Calculated properties

At the RPBE level, Se solute atom in the [001]-tilt Σ5 (210) symmetric grain boundary of bcc Mo (one solute atom per 0.89 nm²) (remark: the same calculation in r2SCAN missed its lab check) shows a segregation energy from a substitutional site in bulk Mo (negative if bound) (most stable site) of -1.63 eV.